triclinic Na₃Nb₄O₁₂ [P1] / r²SCAN / calculated band gap 0.73 eV